DFT results

At the LAK ΔSCF on r²SCAN geometries level, an O atom (neighbours In at 2.07 Å (which has 5 O), In at 2.11 Å (5 O), In at 2.14 Å (6 O)) in amorphous In2O3 (defect-free, quenched sample 3) (remark: not checked against measurements; a learned potential made the glass) shows an O 1s core-level binding energy shift relative to the O average in the defect-free film of -0.08 eV.
At the LAK on r²SCAN geometries level, a Zn atom (bonded to 4 O; 2.34 Å from the defect) at interstitial H (charge -1; as a hydroxyl; nearest metals Zn at 2.3 Å, In at 2.5 Å, In at 2.8 Å, Zn at 2.8 Å and Ga at 3.1 Å) in amorphous oxide with a metal composition of In:Ga:Zn = 1:1:2 (remark: such values missed their lab check; a learned potential made the glass; it may ionize in a larger cell; metals trap two of the electrons, and in HSE06 such forms are almost never as stable as charge +1; includes a lasting rearrangement of the glass) shows a C_Q (e²qQ/h) of ⁶⁷Zn of -7.7 MHz.
At the ωB97M-V//ωB97X-D3(BJ) level, gaseous B(NH3) (name: ammineboron) (remark: the neutral has a lower form) shows a ground-state multiplicity of 2.
At the RPBE//r²SCAN+rVV10 level, the etch step SF4(g) → F (on 1 Ti) + SF3 (on 1 O and 1 Ti) (SF4 breaking its S-F bond) on TiO2 termination of the clean tetragonal SrTiO3(001) surface (1.21 nm² cell) (remark: not checked against measurements) shows an energy of the product relative to the separated reactants of -0.92 eV.
According to r²SCAN+rVV10, a surface Ru atom (bonded to O and 9 Ru, and to Mo of the adsorbate; 1.2 Å below the adsorbate-free surface's top heavy atom; one of 3 alike) beside reacted MoCl5 (split into Cl4Mo (on Ru) and Cl (on Ru)) on Ru(0001)-(2×2) with 0.25 ML of O in hcp sites (coverage 0.99 per nm²) (remark: other products may be lower) has an internuclear distance of the ruthenium-oxygen bond of 1.99 Å, a minimum Ru–Ru bond length of 2.51 Å, a max. Ru-Ru bond distance of 2.88 Å and a substrate–adsorbate bond distance d(Ru–Mo) of 2.66 Å.
At the HSE06 hybrid DFT level, a substitutional As impurity at the Al site in monoclinic Al3YN4 (space group Cm, no. 8) (an ordered alloy, on the 2a site with 4 N neighbours at a mean 1.96 Å) (remark: a charge may not be stable; the host's gap may be too narrow) shows an ε(2−/3−) − Ev of 3.52 eV, an Ec − ε(2−/3−) of 0.22 eV, an ε(3−/4−) − Ev of 3.65 eV and an Ec − ε(3−/4−) of 0.09 eV.
At the r²SCAN ΔSCF on r²SCAN+rVV10 geometries level, a C atom (bonded to 3 H and C; C-C 1.53 Å; one of 2 alike) of intact adsorbed GaEt3 on p(2×2) asymmetric-dimer reconstruction of clean Si(100) (coverage 0.85 per nm²) (remark: its lab check passed, but had no case like this; at best metastable, as a reacted form is lower) shows a binding energy Eb of the carbon 1s level with respect to the vacuum level of the surface without adsorbates (calibrated to one measured line) of 288.94 eV.
According to rev-vdW-DF2//r²SCAN+rVV10, pentakis(dimethylamido)tantalum adsorbed on a full inhibitor layer of butanethiol (bound by BuSH → C4H9S* + ½ H2; 6.1 per nm²) on bare Cu(111) (1.48 nm² cell) (remark: not checked against measurements) has an energy of molecular adsorption, with negative values meaning bound of -0.47 eV.
At the rev-vdW-DF2 on r²SCAN+rVV10 geometries level, lone Sc atom on a substrate-free pristine 1T-PtSe2 single layer (remark: the same calculation in r2SCAN+rVV10 missed its lab check; may not be converged) shows a saddle-point energy for permeation relative to the free atom of -4.03 eV.
According to r²SCAN with semicore states, a Ga atom (bonded to 5 O at 1.92 to 1.99 Å) in amorphous Ga2O3 (defect-free, quenched sample 3) (remark: such values missed their lab check; a learned potential made the glass) has a ⁷¹Ga quadrupolar coupling constant C_Q of 22.4 MHz.
According to B3LYP-D4/C-PCM, the attack of aqueous OH⁻ on the SiGe cluster model Si(GeH3)2(OH)-SiH3 with cleavage of the Si–Si bond (3 further explicit waters, etchant at 1 mol/L, associative path) (remark: this method missed its lab check) has a Gibbs free energy increase at 25 °C between the two points that define the ωB97M-V barrier of 68.6 kJ/mol.
According to ωB97X-D3(BJ), the gas-phase reaction Rh(acac) + CH4 → RhH(acac)(CH3) (acac: acetylacetonate) has a charge on the rhodium centre in the product by Hirshfeld partitioning of 0.45 e.